Task: estimate the r²SCAN result for the (100) surface of Rh2Si (Pnma) (Co2Si-type structure, axes b < a < c, 16.4 Å slab, relaxed in the 1×1 cell, cut between atomic planes 0.72 Å apart, with Rh outermost on both sides, on one of the slab's two faces, for the Si atom 0.98 Å below the outermost atom).
Answer: vertical shift from the bulk lattice site (positive towards the vacuum) 0.10 angstrom, lateral displacement relative to the bulk-terminated position 0.12 angstrom, Bader charge 1.06 e and minimum Si-Rh distance 2.372 angstrom